Computed values

crystal  space group  case  method  remark  result
H2NiSeO5  C2/c  neutral O vacancy (next to 2 H), 36-atom cell, from the pure elements  MS-B86bl  doubtful: it includes the strain energy of another functional's geometry  E_form 3.56 eV
tetragonal Mg5Y(101) surface  P4/mmm, no. 123  10.0 Å film  DFT-LDA  -  surface formation energy 0.97 J/m2
trigonal CsCaSbBr6(11-20) surface  P312, no. 149  7.3 Å film  optB88-vdW  doubtful: it includes the strain energy of another functional's geometry  surface formation energy 0.23 J/m2
tetragonal Ti3WIr2(110) surface  P4/mmm, no. 123  8.8 Å film  optPBE-vdW  -  work function 4.58 eV